Mg2Cu2HfSiO8 (space group C2/m) / r²SCAN (remark: doubtful: the cell and its end members may not have kept one structure) / MgCuHfO4–MgCuSiO4 mixing energy (Imma endmembers as reference) 39.36 meV/atom